First-principles data

Q: What does HSE06 ΔSCF on r²SCAN+rVV10 geometries give for a surface Zr atom (bonded to 6 O, and to N of the adsorbate; 1.0 Å below the adsorbate-free surface's top heavy atom) beside the adsorbed product of the step O-H* + Zr(NEtMe)4 → O-Zr(NEtMe)3* + HNEtMe on hydroxylated monoclinic ZrO2(001) surface (7.5 bridging OH/nm²) (adsorbed at an areal density of 0.93/nm²) (remark: its lab check passed, but had no case like this; its calibration, in a metal, may not carry over; the product may have lower forms; less sure for a transition metal in a compound)?
A: The EB(Zr 3d5/2) (adsorbate-free surface E_vac = 0, calibrated to one experimental line) is 186.62 eV.